- Pd2CuAl3 (P-3m1), neutral Pd-on-Cu antisite, 36-atom cell: DFT-PBEsol mean outward shift of the defect site's first shell of neighbours 0.016 Å, largest shift of a host atom 0.020 Å
- Fe5 Sc1 Ta4(110) surface (No. 123), 6.4 Å film: DFT-HSE06 magnetic moment 0.63 μB/atom
- Au1 La2 O1 P2(110) surface (No. 12), 4.0 Å film: DFT-r2SCAN calculated band gap 1.62 eV
- Ga3 In1 S2 Se2 (No. 164), point defect Vac_In[0], 48-atom cell, from the pure elements: PET-OMat-S (machine-learned potential) (remark: doubtful: it includes the strain energy of another functional's geometry) formation energy 2.32 eV
- Cd2Hg3Zn2Te7 (P1), Ga substituting for Hg (site 3 of 3), 1 in 6: PET-OMAD-S+D3(BJ) (machine-learned potential) substitution energy -0.18 eV
- C2 Ga1 Zn1 Zr4(11-20) surface (No. 187), 6.6 Å film: DFT-r2SCAN surface energy 1.83 J/m2
- Co4 Hf3 Si4 (No. 71): DFT-r2SCAN density of states within about 0.4 eV of the Fermi level 0.604 states/eV per atom
- As2 Ba1 Mg2 O8 (No. 148), point defect Xe_i[0], 52-atom cell: DFT-HSE06 calculated widest gap near the Fermi level 4.716 eV, calculated gap between filled and empty levels 4.716 eV
- Cl6 In2 K1 Y1 (No. 146), point defect Ti_Y, 1 in 4: DFT-PBEsol net spin moment of the cell 1 μB, largest spin moment on one atom 0.833 μB
- Au3 Cu3 Ga1(0001) surface (No. 176), 4.5 Å film: DFT-PBEsol density of states within about 0.2 eV of the Fermi level 0.329 states/eV per atom
- Ni1 P2 Si1(11-20) surface (No. 156), 6.9 Å film: DFT (LDA) density of states within about 0.2 eV of the Fermi level 0.564 states/eV per atom
- Hf2Ru6B (Fm-3m): r2SCAN+D3(BJ)-ATM density of states within about 0.4 eV of the Fermi level 1.044 states/eV per atom
- FeCoAl (P3m1), neutral Al-on-Co antisite (14-fold site), 36-atom cell, from the pure elements: DFT-HSE06 (remark: doubtful: it includes the strain energy of another functional's geometry) formation energy -0.26 eV
- B6 Ca1 Cr2 (No. 71), point defect Vac_B[0] (site 2 of 2), 27-atom cell, from the pure elements: DFT-r2SCAN formation energy 2.45 eV
- Cl6 Pd1 Tl2 (No. 225): optB88-vdW formation energy -0.99 eV/atom
- Al2 Ge1 La1 Pd1 (No. 5): DFT-PBEsol (remark: doubtful: it relaxed to a cell whose proportions differ from the given one's by over 8%) volume 19.3 Å³/atom
- Al4 Co1 Cu1 Ru2(110) surface (No. 99), 8.4 Å film: DFT-PBEsol density of states within about 0.2 eV of the Fermi level 0.641 states/eV per atom, largest spin moment on one atom 0.000 μB
- Ga3 Sr3 Zn8 (No. 12), point defect Vac_Zn[0] (6-fold site), 28-atom cell: DFT-r2SCAN density of states within about 0.4 eV of the Fermi level 0.384 states/eV per atom
- Ag4 In2 Zn1(100) surface (No. 12), 5.8 Å film: BEEF-vdW (remark: doubtful) density of states within about 0.2 eV of the Fermi level 0.451 states/eV per atom
- Mo1 N3 Y1(110) surface (No. 26), 12.1 Å film: DFT (LDA) ionization potential 6.26 eV
- Al1 Ga3 N2 Sb2 (No. 1): DFT (LDA) density of states within about 0.4 eV of the Fermi level 0.190 states/eV per atom
- Al1 In3 La2 (No. 69), point defect Zr_La (14-fold site), 1 in 12: BEEF-vdW (remark: doubtful: it includes the strain energy of another functional's geometry) substitution energy 1.45 eV
- Li3 S4 Sb1 (No. 121), point defect Sn_Sb, 1 in 8: DFT-r2SCAN lattice constant a 5.643 Å, lattice constant c 10.95 Å, mean distance from the doped site to its 4 nearest neighbours 2.400 Å, change in volume per atom -0.067 %
- As2 Cs1 Ru2 (No. 139): MGGAC calculated band gap 0.00 eV